Calculated properties

Formula  Case  Method  Remark  √⟨r²⟩ of the orbital emptied upon vertical ionization [angstrom]
gaseous GeHFCl  name: chlorofluorogermyl radical  ωB97M-V//ωB97X-D3(BJ)  -  1.7
gaseous BMe(AsH3)  name: (arsine)(methyl)boron  ωB97M-V//ωB97X-D3(BJ)  a ground state's spin is unsure  1.9